Calculated properties

Crystal, Theory, Remark, E_seg relative to the most stable bulk Mo site (negative = bound) [eV]
in-plane diffusion of Zn in the Σ3 (111)/[1-10] symmetric tilt GB of BCC Mo, r2SCAN meta-GGA, this method missed its lab check, -0.61